When a neutral Rh antisite on the Nb site (RhNb) in cubic NbRhCo4 (F-43m, #216) (24-atom cell) is calculated with PBEsol, the avg. 1NN radial relaxation around the defect (+ outward, − inward) is -0.013 Å and the maximum host-atom displacement is 0.019 Å.
When a neutral Zn-site vacancy (VZn) in cubic Nb3Zn (Pm-3n, #223) (32-atom cell) is calculated with r2SCAN, the avg. 1NN radial relaxation around the defect (+ outward, − inward) is 0.000 Å and the maximum host-atom displacement is 0.019 Å.